We ran GAM on tetragonal NbRu2RhAl2 (110) (space group P4mm) (film thickness 8.6 Å) (remark: doubtful: it includes the strain energy of another functional's geometry) and found that its specific surface energy is 2.48 J/m². We ran r2SCAN+rVV10 on hexagonal Mg3NiIn3Ge2 (10-10) (space group P-62m) (film thickness 12.5 Å) and found that its specific surface energy is 0.77 J/m². When rhombohedral La4AsTe3 (10-10) (space group R-3m) (film thickness 3.8 Å) is calculated with PET-MAD-S 1.6 (machine-learned potential), the specific surface energy is 0.90 J/m². When the (001) surface of Sr8Ag (space group I4/mmm) (8.8 Å film) is calculated with WC (remark: doubtful: it includes the strain energy of another functional's geometry), the specific surface energy is 0.64 J/m². We ran MS-B86bl on hexagonal Al2C (11-20) (space group P63/mmc) (film thickness 9.3 Å) (remark: doubtful: it includes the strain energy of another functional's geometry) and found that its specific surface energy is 1.63 J/m². We ran vdW-DF2 on tetragonal Zr5MoRh4 (110) (space group P4/mmm) (film thickness 9.3 Å) (remark: doubtful: it includes the strain energy of another functional's geometry) and found that its specific surface energy is 1.47 J/m². When the (11-20) surface of SrCaAg2As2 (space group P-3m1) (4.5 Å film) is calculated with r2SCAN, the specific surface energy is 0.81 J/m². When tetragonal NiCu4 (101) (space group I4/mmm) (film thickness 7.4 Å) is calculated with EAM (force field), the specific surface energy is 2.37 J/m². We ran PET-OMat-S (machine-learned potential) on rhombohedral SrNiCu2 (11-20) (space group R3m) (film thickness 6.2 Å) and found that its specific surface energy is 1.05 J/m². When monoclinic La4CSe3 (010) (space group P2/c) (film thickness 8.4 Å) is calculated with BLYP (remark: doubtful: it includes the strain energy of another functional's geometry), the specific surface energy is 0.55 J/m². When tetragonal ScHfN2 (110) (space group P4/mmm) (film thickness 6.7 Å) is calculated with LDA (remark: doubtful: it includes the strain energy of another functional's geometry), the specific surface energy is 1.92 J/m². We ran HSE06 on cubic Co4CuSe8 (001) (space group F-43m) (film thickness 9.8 Å) (remark: doubtful: it includes the strain energy of another functional's geometry) and found that its specific surface energy is 0.54 J/m².